Simulation summary

Calculations on Ag6CdHg2Sn3S6Se6 (space group P1) with r2SCAN meta-GGA yield an energy of mixing from Ag2HgSnS2Se2 and Ag2CdSnS2Se2 in the P1 structure of 0.325 meV/atom.